DFT results

| Compound | Case | Theory | Remark | O 1s core-electron binding energy (CEBE) from the adsorbate-free substrate's vacuum level on a scale anchored to one measured line [eV] | O 1s chemical shift referenced to the substrate's own O 1s line [eV] |
|---|---|---|---|---|---|
| α-cristobalite SiO2(101) with a surface Si–CH3 density of 4.9 nm⁻² | O atom (in N2O; bonded to N, and to Si of the surface) of reacted N2O (turned into CH3N2O (with CH3 from the slab, on Si)), adsorbed at a surface density of 0.61 × 10¹⁴ per cm² | HSE06 ΔSCF on r2SCAN+rVV10 geometries | its lab check passed, but had no case like this; other products may be lower | 536.94 | 0.19 |